Simulation summary

1. ordered In0.125Al0.875N (Cm), Al-site Bi, an ordered alloy, on the 2a site with 4 N neighbours at a mean 1.91 Å: DD-RSH-CAM d_NN(Bi–N) at q = +2 2.07 Å, Bi off-site displacement, q = +2 0.01 Å, d_NN(Bi–N) at q = +1 2.15 Å, Bi off-site displacement, q = +1 0.04 Å, d_NN(Bi–N) at q = 0 2.20 Å, Bi off-site displacement, q = 0 0.12 Å